First-principles data

r2SCAN meta-GGA gives interstitial H near the interface of non-crystalline Al2O3 on β-Ga2O3(-201) (0.2 Å into the β-Ga2O3 from interface 1, bonded to 1 O at charge +1, bonded to 3 Al at charge -1) (remark: one site in one model; a metastable level in HSE06; the same calculation in HSE06 missed its lab check) an ε(0/-1) − E_VBM(β-Ga2O3) of 1.99 eV.
TASK gives an O vacancy near the interface of amorphous SiO2 on β-Ga2O3(-201) (1.0 Å into the β-Ga2O3 from interface 1) (remark: one site in one model; a metastable level in HSE06; the same calculation in HSE06 missed its lab check) an ε(+1/0) − E_VBM(β-Ga2O3) of 1.53 eV.